{"formula": "BiSbOS2", "sg": "#129", "case": "under biaxial strain of +1.5% in the (001) plane", "xc": "rSCAN", "calculated energy gap [eV]": 0.4}
{"formula": "Ru2Ga3", "sg": "I4/mmm", "case": "+0.75% uniaxial strain along [100]", "xc": "DFT-r2SCAN", "V/N [Å³/atom]": 14}